Calculated properties

Crystal; Space group; Theory; Result
LaI3; Cmcm; a calculation of effective masses (r²SCAN on HSE06+D3's structure, without spin-orbit coupling); "hole effective mass in the lightest direction 0.29 m₀; hole effective mass in the heaviest direction 1.51 m₀; VB1–VB2 splitting at the VBM 0.40 eV; closest approach in energy of the next band to the lowest conduction band in the vicinity of the CBM 0.27 eV; minimum splitting between the top two valence bands near the VBM 0.31 eV; magnitude of the exchange splitting of the conduction band edge 0.00 eV"
WMoSe2S2; P-6m2; r²SCAN+D4; "hole effective mass in the lightest direction 0.68 m₀; hole effective mass in the heaviest direction 1.31 m₀; VB1–VB2 splitting at the VBM 1.07 eV; average in-plane m_e* 0.42 m₀"
Ca5Sb2O2; I4/mmm; a calculation of effective masses (r²SCAN on HSE06's structure, without spin-orbit coupling); "hole effective mass in the lightest direction 0.44 m₀; hole effective mass in the heaviest direction 2.59 m₀; VB1–VB2 splitting at the VBM 0.00 eV; closest approach in energy of the next band to the lowest conduction band in the vicinity of the CBM 0.78 eV; minimum splitting between the top two valence bands near the VBM 0.00 eV; mean m* of the heavier charge carrier (r²SCAN) 0.61 m₀"
Mg2GeO4; Fd-3m; a calculation of effective masses (r²SCAN on HSE06's structure, without spin-orbit coupling); "hole effective mass in the lightest direction 2.55 m₀; hole effective mass in the heaviest direction 2.55 m₀; VB1–VB2 splitting at the VBM 0.00 eV; closest approach in energy of the next band to the lowest conduction band in the vicinity of the CBM 1.47 eV; minimum splitting between the top two valence bands near the VBM 0.00 eV"
chalcopyrite AgInS2; -; a calculation of effective masses (r²SCAN on HSE06's structure, without spin-orbit coupling); "hole effective mass in the lightest direction 0.58 m₀; hole effective mass in the heaviest direction 1.15 m₀; VB1–VB2 splitting at the VBM 0.18 eV; closest approach in energy of the next band to the lowest conduction band in the vicinity of the CBM 2.25 eV; minimum splitting between the top two valence bands near the VBM 0.11 eV; mean m* of the heavier charge carrier (r²SCAN) 0.86 m₀"
Cu3TaTe4; P-43m; a calculation of effective masses (r²SCAN on HSE06's structure, without spin-orbit coupling); "hole effective mass in the lightest direction 0.62 m₀; hole effective mass in the heaviest direction 0.62 m₀; density of states effective mass of holes m_dh 1.40 m₀; VB1–VB2 splitting at the VBM 0.00 eV; minimum splitting between the top two valence bands near the VBM 0.00 eV"
CuBeGe2SiAs5; P1; a calculation of effective masses (r²SCAN on HSE06's structure, without spin-orbit coupling); "hole effective mass in the lightest direction 0.12 m₀; hole effective mass in the heaviest direction 2.13 m₀; VB1–VB2 splitting at the VBM 0.13 eV; closest approach in energy of the next band to the lowest conduction band in the vicinity of the CBM 0.38 eV; minimum splitting between the top two valence bands near the VBM 0.05 eV; mean m* of the heavier charge carrier (r²SCAN) 0.25 m₀"
YInSb2O8; P-31m; a calculation of effective masses (r²SCAN on HSE06's structure, without spin-orbit coupling); "hole effective mass in the lightest direction 4.81 m₀; hole effective mass in the heaviest direction 14.02 m₀; VB1–VB2 splitting at the VBM 0.12 eV; closest approach in energy of the next band to the lowest conduction band in the vicinity of the CBM 2.15 eV; minimum splitting between the top two valence bands near the VBM 0.00 eV; magnitude of the exchange splitting of the conduction band edge 0.00 eV"
RbBiO2; C2/c; a calculation of effective masses (r²SCAN on HSE06's structure, without spin-orbit coupling); "hole effective mass in the lightest direction 0.95 m₀; hole effective mass in the heaviest direction 7.80 m₀; VB1–VB2 splitting at the VBM 0.89 eV; closest approach in energy of the next band to the lowest conduction band in the vicinity of the CBM 1.14 eV; minimum splitting between the top two valence bands near the VBM 0.69 eV"
AlGeSe; R-3m; a calculation of effective masses (r²SCAN on HSE06+D3's structure, without spin-orbit coupling); "hole effective mass in the lightest direction 0.27 m₀; VB1–VB2 splitting at the VBM 0.00 eV; closest approach in energy of the next band to the lowest conduction band in the vicinity of the CBM 0.26 eV; minimum splitting between the top two valence bands near the VBM 0.00 eV"
SrCdSnO4; P2/m; a calculation of effective masses (r²SCAN on HSE06's structure, without spin-orbit coupling); "hole effective mass in the lightest direction 1.96 m₀; hole effective mass in the heaviest direction 10.48 m₀; VB1–VB2 splitting at the VBM 0.31 eV; closest approach in energy of the next band to the lowest conduction band in the vicinity of the CBM 1.92 eV; minimum splitting between the top two valence bands near the VBM 0.03 eV"
SrAcAlSnO6; R3; a calculation of effective masses (r²SCAN on HSE06's structure, without spin-orbit coupling); "hole effective mass in the lightest direction 1.79 m₀; hole effective mass in the heaviest direction 1.84 m₀; VB1–VB2 splitting at the VBM 0.93 eV; closest approach in energy of the next band to the lowest conduction band in the vicinity of the CBM 1.46 eV; minimum splitting between the top two valence bands near the VBM 0.00 eV"